DFT results

* a-InGaZnO (In:Ga:Zn = 1:4:1), O atom (neighbours Ga at 1.86 Å (which has 4 O), Ga at 1.90 Å (4 O), Ga at 2.03 Å (5 O); 2.52 Å from the defect) at an O vacancy (charge +2; the missing O was bonded to 1 In and 2 Ga; nearest metals Ga at 2.6 Å, In at 2.6 Å, Ga at 2.8 Å, Ga at 3.0 Å and Ga at 3.2 Å), 1 eV broadening, energy scale calibrated to ZnO's measured peak: r2SCAN with half a core hole (remark: not checked against measurements; a learned potential made the glass) oxygen K-edge photoabsorption cross section at peak 1 of 2 1.19 Mb, O K-edge XAS peak cross-section (peak 2 of 2) 1.02 Mb
* amorphous Ga-Zn-O with Ga:Zn = 1:2, O atom (neighbours Zn at 1.91 Å (which has 4 O), Zn at 1.93 Å (4 O), Zn at 2.02 Å (4 O), Zn at 2.03 Å (4 O)), defect-free, quenched sample 7, 1 eV broadening, energy scale calibrated to ZnO's measured peak: r2SCAN with half a core hole (remark: not checked against measurements; a learned potential made the glass) oxygen K-edge photoabsorption cross section at peak 1 of 3 1.45 Mb, O K-edge XAS peak cross-section (peak 2 of 3) 0.45 Mb, O K-edge XANES intensity at the top of peak 3 of 3 (as a cross section) 0.42 Mb
* amorphous In-Zn-O with In:Zn = 5:1, O atom (neighbours In at 2.17 Å (which has 5 O), In at 2.20 Å (5 O), In at 2.29 Å (5 O), In at 2.45 Å (5 O); 2.4 Å from the defect) at an O vacancy (charge +2; the missing O was bonded to 3 In; nearest metals In at 2.5 Å, In at 2.6 Å, In at 2.6 Å, In at 3.4 Å and In at 3.4 Å), 1 eV broadening, energy scale calibrated to ZnO's measured peak: r2SCAN with a full core hole (remark: not checked against measurements; a learned potential made the glass) oxygen K-edge photoabsorption cross section at peak 1 of 3 1.44 Mb, O K-edge XAS peak cross-section (peak 2 of 3) 0.66 Mb, O K-edge XANES intensity at the top of peak 3 of 3 (as a cross section) 0.37 Mb
* amorphous Ga-Zn oxide (Ga:Zn = 2:1), O atom (neighbours Ga at 1.84 Å (which has 4 O), Ga at 1.87 Å (4 O), Ga at 1.95 Å (5 O)), defect-free, quenched sample 4, 1 eV broadening, energy scale calibrated to ZnO's measured peak: r2SCAN with half a core hole (remark: not checked against measurements; a learned potential made the glass) oxygen K-edge photoabsorption cross section at peak 1 of 4 0.95 Mb, O K-edge XAS peak cross-section (peak 2 of 4) 0.97 Mb, O K-edge XANES intensity at the top of peak 3 of 4 (as a cross section) 1.31 Mb, O K-edge NEXAFS peak height (absolute cross section, 4th of 4 peaks) 0.44 Mb
* amorphous In-Ga-O with In:Ga = 2:1, O atom (neighbours Ga at 1.89 Å (which has 4 O), In at 2.25 Å (6 O), In at 2.26 Å (6 O), In at 2.36 Å (6 O)), defect-free, quenched sample 8, 1 eV broadening, energy scale calibrated to ZnO's measured peak: r2SCAN with half a core hole (remark: not checked against measurements; a learned potential made the glass) oxygen K-edge photoabsorption cross section at peak 1 of 2 1.06 Mb, O K-edge XAS peak cross-section (peak 2 of 2) 1.34 Mb
* a-InGaZnO (In:Ga:Zn = 1:3:2), O atom (neighbours Zn at 1.92 Å (which has 4 O), Zn at 2.03 Å (4 O), In at 2.05 Å (4 O)), defect-free, quenched sample 7, 1 eV broadening, energy scale calibrated to ZnO's measured peak: LAK with a full core hole on r2SCAN geometries (remark: not checked against measurements; a learned potential made the glass) oxygen K-edge photoabsorption cross section at peak 1 of 2 0.92 Mb, O K-edge XAS peak cross-section (peak 2 of 2) 0.86 Mb
* amorphous InGaZnO4 of low density (5.24 g/cm³), O atom (neighbours Ga at 1.82 Å (which has 5 O), Ga at 1.89 Å (4 O), In at 2.09 Å (5 O)), defect-free, quenched sample 7, rearranged to a lower form, 1 eV broadening, energy scale calibrated to ZnO's measured peak: r2SCAN with a full core hole (remark: not checked against measurements; a learned potential made the glass) oxygen K-edge photoabsorption cross section at peak 1 of 2 0.82 Mb, O K-edge XAS peak cross-section (peak 2 of 2) 1.29 Mb
* a-InGaZnO (In:Ga:Zn = 1:1:2), O atom (neighbours Ga at 1.78 Å (which has 4 O), In at 2.05 Å (5 O), Zn at 2.10 Å (5 O)), defect-free, quenched sample 5, 1 eV broadening, energy scale calibrated to ZnO's measured peak: r2SCAN with a full core hole (remark: not checked against measurements; a learned potential made the glass) oxygen K-edge photoabsorption cross section at peak 1 of 5 0.79 Mb, O K-edge XAS peak cross-section (peak 2 of 5) 0.76 Mb, O K-edge XANES intensity at the top of peak 3 of 5 (as a cross section) 0.74 Mb, O K-edge NEXAFS peak height (absolute cross section, 4th of 5 peaks) 0.51 Mb, O K-edge NEXAFS peak height (absolute cross section, 5th of 5 peaks) 0.44 Mb
* amorphous In-Zn-O with In:Zn = 2:1, O atom (neighbours In at 2.02 Å (which has 5 O), In at 2.10 Å (6 O), In at 2.13 Å (6 O)), defect-free, quenched sample 7, 1 eV broadening, energy scale calibrated to ZnO's measured peak: r2SCAN with half a core hole (remark: not checked against measurements; a learned potential made the glass) oxygen K-edge photoabsorption cross section at peak 1 of 3 1.05 Mb, O K-edge XAS peak cross-section (peak 2 of 3) 0.92 Mb, O K-edge XANES intensity at the top of peak 3 of 3 (as a cross section) 0.48 Mb
* amorphous In-Ga-O with In:Ga = 1:2, O atom (neighbours Ga at 1.81 Å (which has 5 O), Ga at 1.87 Å (5 O), In at 2.05 Å (7 O)), defect-free, quenched sample 1, 1 eV broadening, energy scale calibrated to ZnO's measured peak: LAK with a full core hole on r2SCAN geometries (remark: not checked against measurements; a learned potential made the glass) oxygen K-edge photoabsorption cross section at peak 1 of 3 1.12 Mb, O K-edge XAS peak cross-section (peak 2 of 3) 0.80 Mb, O K-edge XANES intensity at the top of peak 3 of 3 (as a cross section) 0.69 Mb
* amorphous Ga-Zn-O with Ga:Zn = 1:5, O atom (neighbours Zn at 1.95 Å (which has 5 O), Zn at 1.98 Å (4 O), Zn at 1.99 Å (4 O), Zn at 2.02 Å (4 O)), defect-free, quenched sample 3, 1 eV broadening, energy scale calibrated to ZnO's measured peak: r2SCAN with a full core hole (remark: not checked against measurements; a learned potential made the glass) oxygen K-edge photoabsorption cross section at peak 1 of 3 0.95 Mb, O K-edge XAS peak cross-section (peak 2 of 3) 0.71 Mb, O K-edge XANES intensity at the top of peak 3 of 3 (as a cross section) 0.42 Mb
* a-InGaZnO (In:Ga:Zn = 5:1:3), O atom (neighbours Ga at 1.85 Å (which has 4 O), Zn at 2.04 Å (4 O), In at 2.11 Å (5 O), Zn at 2.26 Å (4 O); 3.52 Å from the defect) at an O vacancy (charge +2; the missing O was bonded to 1 In, 1 Ga and 1 Zn; nearest metals Ga at 1.8 Å, Zn at 2.1 Å, In at 2.4 Å, Zn at 3.3 Å and In at 3.4 Å), 1 eV broadening, energy scale calibrated to ZnO's measured peak: LAK with a full core hole on r2SCAN geometries (remark: not checked against measurements; a learned potential made the glass) oxygen K-edge photoabsorption cross section at peak 1 of 2 1.03 Mb, O K-edge XAS peak cross-section (peak 2 of 2) 0.45 Mb